Simulation summary

AgGa₇ [Fm3̄m]
functional: HSE
near-Fermi-level density of states (DOS, window half-width ≈ 0.2 eV): 0.267 states/eV per atom

Hf₃Zr₃Rh₄Cu₂ [I4/mmm]
functional: GGA-PBEsol
polycrystalline longitudinal elastic wave velocity vl: 4.555 km/s
polycrystalline transverse sound velocity: 2.031 km/s
Debye temperature from elastic wave velocities: 265.8 K

W₂B (ditungsten boride) [I4/mcm]
functional: GGA-PBEsol
E_f: -0.30 eV per atom
expt.: formation enthalpy = -87 kJ/mol (single crystal)

SrB2SiO6 [R-3]
functional: AFQMC
atomization energy per atom: 6.439 eV per atom

LaCuRhGe₂ [I4̄m2]
functional: WC
volume: 18.2 Å³/atom

Na2TlInF6 [R3]
functional: r2SCAN+D4
electron band mass: 0.80 m₀

Li₂MgCd [Fm3̄m]
functional: HSE12s
volume: 18.9 Å³/atom

KTlO₂ [R3m]
functional: r²SCAN
computed energy band gap: 1.34 eV

Sr2N2H [C2/c]
functional: r²SCAN
calculated density: 3.769 g/cm^3
mean NN distance: 2.001 Å
lattice parameter a: 13.43 Å
b lattice parameter: 4.248 Å
lattice parameter c: 6.589 Å
β (conventional cell): 106.7 degrees

MgCd₂Zn₃S₆ [P3m1]
functional: PBEsol+D3(BJ)
volume: 21.4 Å³/atom

Rb₂MgCl₄ [I4/mmm]
functional: DFT-LDA
computed energy band gap: 4.65 eV

Al₃B₂P₃As₂ [R3m], -1.5% (0001) biaxial strain
functional: HSE
remark: without LO-TO splitting
highest optical phonon frequency at Γ: 759 cm^-1

BaO₄IBr [Aea2]
functional: r2SCAN+D3(BJ)-ATM
volume: 19.9 Å³/atom

AgAlSiSe₄ [I4̄]
functional: DFT-LDA
remark: doubtful
hole eff. mass (directional harmonic avg.): 1.181 m₀

wolframite indium niobate
functional: PBEsol+DMFT
highest long-lived on-site d-electron moment in the paramagnetic (PM) phase: 0.020 Bohr magnetons
largest instantaneous d-shell moment m_inst: 1.355 Bohr magnetons

BiSb₃Nb₄O₁₆ [P1]
functional: GGA-PBEsol
remark: doubtful: the cell isn't fully relaxed
average ε∞: 6.263
direction-averaged n(0): 2.502

Rh2PdAuNi4Ge4 [I4mm], +0.8% biaxial strain in the (001) plane
functional: BLYP
near-Fermi-level density of states (DOS, window half-width ≈ 0.4 eV): 0.335 states/eV per atom

BaSrCu2As2 [P-3m1]
functional: GGA-PBEsol
computed energy band gap: 0.00 eV

La₂Pd₂O₃N [Fmmm]
functional: r²SCAN
remark: without LO-TO splitting
highest optical phonon frequency at Γ: 650 cm^-1

Li₂ScO₆Cl [R3̄]
functional: r²SCAN
remark: doubtful
hole eff. mass (directional harmonic avg.): 2.332 m₀

HfRu2B2 [I4/mmm], at 12 GPa
functional: HSE
lowest zone-centre optic mode frequency (negative when imaginary): 135.2 cm^-1

Li₂SnO₃ (lithium stannate) [Cmmm]
functional: r²SCAN
volume: 10.3 Å³/atom

Ba₂CaB₂Se₄S₂ [P1̄]
functional: GGA-PBEsol
remark: doubtful
electron band mass: 0.91 m₀

Hf₂GaN [P6₃/mmc]
functional: LAK
remark: doubtful: it includes the strain energy of another functional's geometry
E_f: -1.15 eV per atom